First-principles data

HSE run on Rb₄Hf₅O₁₂ (space group P3̄m1, no. 164) finished: theoretical band gap = 5.2 eV
r2SCAN+U run on K₂MoF₅ (space group C2/c, no. 15) finished: theoretical band gap = 4.1 eV